Calculated properties

Ni2Pt3Fe2 (No. 12) / r2SCAN / formation energy -0.19 eV/atom
RhCo4RuMoTa (No. 38), +3% uniaxial strain along [100] / BLYP / average DOS within approximately ±0.2 eV of the Fermi level 0.854 states/eV per atom
Ru6AgPt (No. 123) / r2SCAN / formation energy 0.35 eV/atom
HgPbS2 (No. 122) / SCAN (remark: doubtful) / harmonic mean of the directional hole effective masses 3.468 m_0
Nb5TaC3Te6 (No. 8), on the lattice of TaNb5C3Se6 / r2SCAN / average DOS within approximately ±0.4 eV of the Fermi level 0.275 states/eV per atom
Co3RuTa2 (No. 166) / TM / theoretical E_gap 0.00 eV
Ir3CoLa2B4C2 (No. 21) / r2SCAN / average volume per atom 12.8 Å^3/atom
molybdenum oxide dibromide (MoOBr2) (No. 12) / r²SCAN+rVV10 / average DOS within approximately ±0.2 eV of the Fermi level 0.385 states/eV per atom
GaAg2PdSc4 (No. 166) / HSE06 / theoretical E_gap 0.00 eV
Zr4N2SbS (No. 187) / HSE06 / theoretical E_gap 0.00 eV
osmium(VI) oxide (OsO3) (No. 191) / r2SCAN / average DOS within approximately ±0.2 eV of the Fermi level 0.454 states/eV per atom / ⟨vF⟩ 6.168 10⁵ m/s
InGaSe2 (P42/m) / PBEsol / lowest ω_opt(Γ) (< 0 if imaginary) -29.86 cm-1 / ε∞ (isotropic average) 7.318 / strong-absorption onset (α = 10 μm⁻¹) 1.607 eV / reflectance R at λ = 589 nm 28.07 % / refractive index at 589 nm 3.163 / k at 589 nm 0.510
ZrP2O6F2 (No. 164) / HSE06+D3(BJ) / theoretical Eg (direct) 6.103 eV
XeC2O4F2 (No. 12), at 3 GPa / rVV10 / electron effective mass m* 1.90 m_0
Nb3V4 (No. 166) / PBEsol / average DOS within approximately ±0.2 eV of the Fermi level 1.673 states/eV per atom
β-CdUO4 / r2SCAN / longest U bond length in the first coordination shell 2.173 Å
NiLiAs (F-43m) / PBEsol / lowest ω_opt(Γ) (< 0 if imaginary) 220.6 cm-1
Heusler GaNi2Fe, spins up-up-down-down / optB86b-vdW / magnetic moment 0.00 μB per atom [observed: GaNi2Fe (orthorhombic martensite): saturation moment per atom = 0.792 μB (5 K)]
MoV11 (No. 71), +1.5% uniaxial strain along [010] / rMS-RPBEl / theoretical E_gap 0.00 eV
Sr2RuMnO6 (P4/mcc) / r2SCAN / average volume per atom 11.7 Å^3/atom
Sc4CGa2 (I4/mmm) / mBEEF / average DOS within approximately ±0.2 eV of the Fermi level 0.495 states/eV per atom
AlCuAgCo (No. 47), on the lattice of PtAgCuAl / LDA / average DOS within approximately ±0.2 eV of the Fermi level 0.585 states/eV per atom / ⟨vF⟩ 2.845 10⁵ m/s / maximum local spin moment 0.000 Bohr magnetons
Al2GeSe (No. 122), -0.8% biaxial strain in the (001) plane / DD-r²SCANH / theoretical E_gap 1.87 eV
Co5Rh4 (No. 139) / PBEsol / average volume per atom 11.9 Å^3/atom
In2Cu2BiSb (P-4m2) / PET-MAD-S 1.6 (machine-learned potential) / formation energy 0.03 eV/atom
CdMg2CaSe4 (No. 69) / MACE-MPA-0 (machine-learned potential) / VRH shear modulus G 31.47 GPa / VRH Young's modulus 79.67 GPa / C11 98.98 GPa / C12 30.60 GPa / C13 36.81 GPa / C33 105.0 GPa
Be3CdHg3S7 (R3m), -1% uniaxial strain along [0001] / r2SCAN / cell length a 3.825 Å / cell length c 68.06 Å / calculated density 5.579 g/cm³ / ⟨dNN⟩ 2.258 Å / minimum first-shell distance around Hg 2.449 Å / longest Hg bond length in the first coordination shell 2.536 Å
B2Sc3N4P (No. 119) / r2SCAN / electron effective mass m* 0.53 m_0
ZnPt4Hf2Mg (No. 166) / PBEsol / formation energy -0.90 eV/atom
Cu4AgDy (No. 216), -2% biaxial strain in the (111) plane / PBEsol / cell length a 6.985 Å / calculated density 10.24 g/cm³ / ⟨dNN⟩ 2.578 Å / minimum first-shell distance around Ag 2.864 Å / longest Ag bond length in the first coordination shell 3.082 Å / strain perpendicular to the (111) plane 2.008 % [observed: unstrained Cu4AgDy (AuBe5 type, F-43m): a = 7.112 Å (powder, X-ray diffraction)]
Sb8S9 (No. 166), -0.8% uniaxial strain along [1-100] / SevenNet-l3i5+D3(BJ) (machine-learned potential) / E_strained − E_unstrained 0.195 meV/atom / longitudinal stress in uniaxial tension (+) or compression (−) -0.320 GPa
PbMnSr (No. 129) / PBEsol (remark: not the ground state) / bulk modulus K 38 GPa